First-principles data

G0W0 from r²SCAN predicts that AlHoO6Te [P312] (remark: 4f levels left out) has a calculated fundamental band gap from G₀W₀ of 6.47 eV.
G0W0 from r²SCAN predicts that Ba4Cs3K3O12Ta2 [F222] has a calculated fundamental band gap from G₀W₀ of 4.83 eV.